Computed values

Calculations on antipolar orthorhombic (Pbca) ZrO2 with Be on 3.12% of the cation sites and compensating vacancies on 1.56% of the O sites (clamped to the polar phase's (111) plane at 0% biaxial strain, in its own lowest orientation, one quasi-random Zr31BeO63 cell) with r²SCAN+rVV10 yield a mean Bader charge on Be atoms of 1.76 e, a mean Bader charge on Zr atoms of 2.69 e and a mean Bader charge on O atoms of -1.35 e.